DFT results

Task: estimate the transition-state theory on rev-vdW-DF2//r2SCAN+rVV10 result for the reaction O-H* + POCl3 → O-POCl2* + HCl (first ligand exchange) on α-cristobalite SiO2(101) with 4.9 single silanols per nm² (1.63 nm² cell) (remark: r2SCAN+rVV10 missed its lab check on barriers).
Answer: log10 of the rate of crossing the barrier in s⁻¹ (from the gas at 1 Torr, per free site, 100 °C) -12.4, log10 of the rate of crossing the barrier in s⁻¹ (from the gas at 1 Torr, per free site, 200 °C) -9.8, log10 of the rate of crossing the barrier in s⁻¹ (from the gas at 1 Torr, per free site, 300 °C) -8.1, log10 of the rate of crossing the barrier in s⁻¹ (from the gas at 1 Torr, per free site, 400 °C) -6.9, log10 of the rate constant of crossing the barrier in s⁻¹ (from the adsorbed state, 100 °C) -7.9 and log10 of the rate constant of crossing the barrier in s⁻¹ (from the adsorbed state, 200 °C) -3.8

Task: estimate the transition-state theory on r2SCAN+rVV10 result for the reaction CBr4(g) → CBr3* + Br* (dissociative adsorption; CBr3 goes to the As atom and Br to the Ga atom) at two top atoms that face each other across a trough (bare Ga and bare As) on GaAs(110) surface without adsorbates (1.35 nm² surface cell) (remark: this method missed its lab check on barriers; a spin crossing wasn't calculated).
Answer: log10 of the rate of crossing the barrier in s⁻¹ (from the gas at 1 Torr, per free site, 400 °C) 3.8, log10 of the rate of crossing the barrier in s⁻¹ (from the gas at 1 Torr, per free site, 550 °C) 3.5, log10 of the rate of crossing the barrier in s⁻¹ (from the gas at 1 Torr, per free site, 700 °C) 3.4, log10 of the rate constant of crossing the barrier in s⁻¹ (from the adsorbed state, 400 °C) 11.0, log10 of the rate constant of crossing the barrier in s⁻¹ (from the adsorbed state, 550 °C) 11.4 and log10 of the rate constant of crossing the barrier in s⁻¹ (from the adsorbed state, 700 °C) 11.7

Task: estimate the transition-state theory on RPBE//r2SCAN+rVV10 result for the etch step (*Ge)2(*GeBr)GeBr + H2O(g) → (*Ge)2(*GeBr)Ge(OH) + HBr(g) (H2O replacing Br) on Ge(100)(2×1) with two Br atoms per dimer (one on each Ge) (1.28 nm² surface cell) (remark: r2SCAN+rVV10 missed its lab check on barriers).
Answer: log10 of the rate of crossing the barrier in s⁻¹ (from the gas at 1 Torr, per free site, 25 °C) -17.8, log10 of the rate of crossing the barrier in s⁻¹ (from the gas at 1 Torr, per free site, 250 °C) -9.4 and log10 of the rate of crossing the barrier in s⁻¹ (from the gas at 1 Torr, per free site, 600 °C) -4.7

Task: estimate the transition-state theory on RPBE//r2SCAN+rVV10 result for the reaction O-Ti(OiPr)3* + H2O → O-Ti(OH)(OiPr)2* + iPrOH (co-reactant's ligand exchange; following O-H* + Ti(OiPr)4 → O-Ti(OiPr)3* + iPrOH; the grafted Ti is bonded to two O of the surface) on hydroxylated (-111) surface of monoclinic HfO2, bearing 2.3 terminal and 2.3 bridging OH groups per square nanometre (1.31 nm² surface cell) (remark: r2SCAN+rVV10 missed its lab check on barriers; the barrier may be largely the molecule's release from another site).
Answer: log10 of the rate of crossing the barrier in s⁻¹ (from the gas at 1 Torr, per free site, 300 °C) -7.8, log10 of the rate of crossing the barrier in s⁻¹ (from the gas at 1 Torr, per free site, 400 °C) -6.4, log10 of the rate constant of crossing the barrier in s⁻¹ (from the adsorbed state, 100 °C) -8.3, log10 of the rate constant of crossing the barrier in s⁻¹ (from the adsorbed state, 200 °C) -3.9, log10 of the rate constant of crossing the barrier in s⁻¹ (from the adsorbed state, 300 °C) -1.0 and log10 of the rate constant of crossing the barrier in s⁻¹ (from the adsorbed state, 400 °C) 1.0

Q: What does transition-state theory on RPBE//r2SCAN+rVV10 give for the etch step (*Si)2(*SiH)Si• + HCl(g) → (*Si)2(*SiH)SiCl + H(g) (the dangling bond taking Cl from HCl) on Si(100)(2×1) with two H atoms per dimer (one on each Si) (1.18 nm² surface cell) (remark: r2SCAN+rVV10 missed its lab check on barriers; semilocal DFT tends to lower or remove radicals' barriers)?
A: The log10 of the rate of crossing the barrier in s⁻¹ (from the gas at 1 Torr, per free site, 25 °C) is -8.3, the log10 of the rate of crossing the barrier in s⁻¹ (from the gas at 1 Torr, per free site, 250 °C) is -3.0 and the log10 of the rate of crossing the barrier in s⁻¹ (from the gas at 1 Torr, per free site, 600 °C) is 0.0.

Q: What does transition-state theory on rev-vdW-DF2//r2SCAN+rVV10 give for the etch step (*N)2(*NH)SiBr + H2O(g) → (*N)2(*NH)Si(OH) + HBr(g) (H2O replacing Br) on (0001) surface of β-Si3N4 terminated by NH2 (6.0 nm⁻²) and NH (6.0 nm⁻²) (1.50 nm² surface cell) (remark: r2SCAN+rVV10 missed its lab check on barriers; the saddle may be that of another motion)?
A: The log10 of the rate of crossing the barrier in s⁻¹ (from the gas at 1 Torr, per free site, 25 °C) is -13.0, the log10 of the rate of crossing the barrier in s⁻¹ (from the gas at 1 Torr, per free site, 250 °C) is -5.9, the log10 of the rate of crossing the barrier in s⁻¹ (from the gas at 1 Torr, per free site, 600 °C) is -2.0, the log10 of the rate constant of crossing the barrier in s⁻¹ (from the adsorbed state, 25 °C) is -9.0, the log10 of the rate constant of crossing the barrier in s⁻¹ (from the adsorbed state, 250 °C) is 0.9 and the log10 of the rate constant of crossing the barrier in s⁻¹ (from the adsorbed state, 600 °C) is 6.3.

Q: What does transition-state theory on rev-vdW-DF2//r2SCAN+rVV10 give for the reaction PH3(g) → PH2* + H* (dissociative adsorption) at neighbouring atoms of two dimers in one row (bare Ge and bare Ge) on clean Si(001)-2×1 (2.36 nm² cell) (remark: r2SCAN+rVV10 missed its lab check on barriers; a state with two lone dangling bonds may have a lower, spin-polarized form)?
A: The log10 of the rate of crossing the barrier in s⁻¹ (from the gas at 1 Torr, per free site, 400 °C) is 4.0, the log10 of the rate of crossing the barrier in s⁻¹ (from the gas at 1 Torr, per free site, 600 °C) is 3.6, the log10 of the rate of crossing the barrier in s⁻¹ (from the gas at 1 Torr, per free site, 800 °C) is 3.5 and the log10 of the rate of crossing the barrier in s⁻¹ (from the gas at 1 Torr, per free site, 1000 °C) is 3.4.

Task: estimate the transition-state theory on HSE06-D3(BJ)//r2SCAN+rVV10 result for the etch step *Al + *OH + HF(g) → *Al-F + H2O(g) (HF turning OH into H2O) on amorphous Al2O3 with a surface OH concentration of 7.2 × 10¹⁴ cm⁻² (1.11 nm² surface cell) (remark: not checked against measurements; a barrierless path may exist; one patch of a glass that a learned potential made; other bonds change too; the products lie above the transition state; the surface is metastable, as it has a lower form).
Answer: log10 of the rate of crossing the barrier in s⁻¹ (from the gas at 1 Torr, per free site, 600 °C) 4.4, log10 of the rate constant of crossing the barrier in s⁻¹ (from the adsorbed state, 25 °C) 6.3, log10 of the rate constant of crossing the barrier in s⁻¹ (from the adsorbed state, 250 °C) 8.5 and log10 of the rate constant of crossing the barrier in s⁻¹ (from the adsorbed state, 600 °C) 9.7